WC run on BrClLi2 (space group No. 115), neutral Br vacancy (V(Br)), 32 atoms per supercell finished: net μ_spin per cell = 1 μ_B, largest single-site spin moment (m_max) = 0.022 μ_B
r2SCAN meta-GGA run on As3Au6Cs2Rb4Sb (space group No. 6) (remark: doubtful) finished: direction-averaged hole mass mh (harmonic mean) = 0.596 mₑ
r2SCAN meta-GGA run on Cd4HgO5 (space group No. 87), (001) facet, t_film = 4.7 Å finished: E_vac − EF = 5.11 eV
r2SCAN meta-GGA run on AgBi2CuIn2 (space group No. 22), (110) facet, t_film = 4.8 Å finished: surface energy γ = 0.33 J/m2
PBEsol+DMFT run on Ge2Ni2Zr (space group No. 139), (100) facet, t_film = 3.8 Å finished: theoretical band gap = 0.00 eV
r2SCAN meta-GGA run on CNbTi2 (space group No. 12), (100) facet, t_film = 9.9 Å finished: electronic DOS in a window of about ±0.2 eV centered on the Fermi energy = 1.013 states/eV per atom
PET-OMat-S (machine-learned potential) run on Pd3AuIn (space group Cmcm) finished: softest optical mode frequency at q = 0 (negative if unstable) = 51.97 cm⁻¹
r2SCAN meta-GGA run on double perovskite BYNO, (110) facet, t_film = 5.9 Å finished: average nearest-neighbor distance = 2.112 Å, film thickness (nucleus to nucleus) = 5.135 Å, shortest interatomic distance = 1.828 Å
HISS run on NiPt3W (space group No. 15), (110) facet, t_film = 8.4 Å finished: electronic DOS in a window of about ±0.2 eV centered on the Fermi energy = 0.597 states/eV per atom
SG4 run on Rb2Au2SeTe (space group Amm2), (010) surface, 10.5 Å film (remark: doubtful: the cells may differ in a second way, such as a distortion that only some of them made, so their differences needn't come from the stated change) finished: theoretical band gap = 1.63 eV
r2SCAN+rVV10 run on BiO6Sn2Ta (space group No. 146) finished: a = 5.546 Å, unit cell dimension c = 19.88 Å
rVV10 run on Bi2InTe4 (space group No. 166), freestanding sheet, 2-layer stack finished: cleavage energy Ecl = 0.47 J/m2